- BaCaMgAs₂ [Cmc2₁], calculated at 300 K: r2SCAN+rVV10 phonon frequency at which cumulative κ_lat reaches 50% of the total 44 1/cm, phonon frequency at which cumulative κ_lat reaches 90% of the total 128 1/cm
- Ca₆HfS₈ [Fm3̄m], calculated at 300 K: r²SCAN phonon frequency at which cumulative κ_lat reaches 50% of the total 60 1/cm, phonon frequency at which cumulative κ_lat reaches 90% of the total 181 1/cm
- SrCaMgSbAs [Cmc2₁], calculated at 300 K: r2SCAN+rVV10 phonon frequency at which cumulative κ_lat reaches 50% of the total 44 1/cm, phonon frequency at which cumulative κ_lat reaches 90% of the total 115 1/cm
- IrAsSe [Pca2₁], calculated at 600 K: r²SCAN phonon frequency at which cumulative κ_lat reaches 50% of the total 73 1/cm, phonon frequency at which cumulative κ_lat reaches 90% of the total 144 1/cm
- NiIrF₆ [R3̄], calculated at 300 K: r2SCAN+U phonon frequency at which cumulative κ_lat reaches 50% of the total 60 1/cm, phonon frequency at which cumulative κ_lat reaches 90% of the total 167 1/cm
- Ca₃V₂O₃S₄ [P6₃], calculated at 600 K: r²SCAN phonon frequency at which cumulative κ_lat reaches 50% of the total 45 1/cm, phonon frequency at which cumulative κ_lat reaches 90% of the total 194 1/cm
- RbCuThS₃ [Cmcm], calculated at 300 K: r2SCAN+rVV10 phonon frequency at which cumulative κ_lat reaches 50% of the total 42 1/cm, phonon frequency at which cumulative κ_lat reaches 90% of the total 119 1/cm
- 1:2 ordered perovskite Ba₃MgNb₂O₉, calculated at 300 K: r²SCAN phonon frequency at which cumulative κ_lat reaches 50% of the total 62 1/cm, phonon frequency at which cumulative κ_lat reaches 90% of the total 264 1/cm